DFT results

* Mg3MoN4 in Pmn21, -0.75% biaxial strain in the (010) plane: r²SCAN (remark: doubtful) electron band mass 2.20 m_e
* CdZn2HgSe4 in I-4: HSE06 electron band mass 0.10 m_e
* post-perovskite magnesium metagermanate, +1% biaxial strain in the (001) plane: LAK electron band mass 0.30 m_e
* SnGe₄Te₅ in #8, +2% uniaxial strain along [100], other dimensions held: PBEsol (remark: doubtful) electron band mass 0.21 m_e
* BaSbO₃ in #12, +2.25% uniaxial strain along [001]: HSE06 electron band mass 0.27 m_e
* BaPb₂P₂O₈ in #160: LAK electron band mass 0.92 m_e
* RbSeO₂F in #11, -0.8% biaxial strain in the (001) plane: r²SCAN (remark: doubtful) electron band mass 1.11 m_e
* C₈H₁₈N₂O₄ in #12: HISS electron band mass 1.93 m_e
* SrCaS₂O₈ in #148, -1.6% uniaxial strain along [0001]: LAK electron band mass 0.48 m_e
* SrCuSeF in #129: HSEsol electron band mass 0.27 m_e
* B7As3Sb4 in R3, -1.2% biaxial strain in the (0001) plane: mTASK electron band mass 0.28 m_e
* HfGe₂Si₃N₈ in #9: GAM electron band mass 0.43 m_e
* PF4 in P1, on the lattice of AsF4: rev-vdW-DF2 electron band mass 1.93 m_e
* C₂₂H₈S₆ in #2: rVV10 (remark: doubtful) electron band mass 7.82 m_e
* AgCd₂SbSe₄ in #8: PBEsol (remark: doubtful) electron band mass 0.38 m_e
* caesium silver bismuth bromide double perovskite, at 3 GPa: LDA electron band mass 0.27 m_e
* BiSbSe3 in Cm: PBEsol electron band mass 0.11 m_e
* hexalithium uranate in #166, +2% biaxial strain in the (0001) plane: HSE06 (remark: doubtful) electron band mass 8.87 m_e
* InAlSb₂ in #160, +1% biaxial strain in the (0001) plane: PBEsol electron band mass 0.03 m_e
* BaOsF₆ in #166: r2SCAN+D3(BJ)-ATM (remark: doubtful) electron band mass 7.06 m_e
* half-Heusler HfPtPb: PBEsol electron band mass 0.71 m_e
* LiLa₂FeO₆ in #148, +1.5% uniaxial strain along [0001]: PBEsol (remark: not the ground state) electron band mass 1.10 m_e
* NiPbCl₆ in #148: PBEsol (remark: doubtful: the gap is so narrow that the bands may be inverted) electron band mass 0.62 m_e
* C4H7BrINS2 in Cc, -3% uniaxial strain along [100]: rVV10 (remark: doubtful) electron band mass 8.05 m_e